First-principles data

We ran DFT (r2SCAN) on a (010)-oriented surface of Al5NiCo2Ru2 (No. 38) (slab thickness = 4.1 Å) and found that its calculated electronic band gap is 0.00 eV.

When the (11-20) surface of RuCo2PtAl4 (R-3m) (8.3 Å film) is calculated with hybrid DFT (HSE06), the calculated electronic band gap is 0.00 eV.